Computed values

PBEsol+SOC gives Y2ScAu [Imm2, orthorhombic] a density of states within about 0.2 eV of the Fermi energy of 1.004 states/eV per atom and an average electron speed at the Fermi level of 2.544 10⁵ m/s. MACE-MPA-0 (machine-learned potential) predicts that MgZrSn [P4/nmm, tetragonal] has an elastic tensor component C44 of 27.09 GPa and a Poisson's ratio from the Hill-averaged bulk and shear moduli of 0.307. PBEsol+D3(BJ) gives a (110) thin film of SrCaAuAg (~8 Å thick, outermost Ag replaced by Cu) a density of states within about 0.2 eV of the Fermi energy of 0.655 states/eV per atom. r²SCAN+D4 gives the (001) surface of NaMgSb [P4/nmm, tetragonal] (slab thickness = 7.6 Å) an electron affinity (EA) of 1.50 eV.